Calculated properties

crystal	space group	theory	volume [Å^3/atom]
Al2In2N2PAs	Cm, monoclinic	HSE06	17.9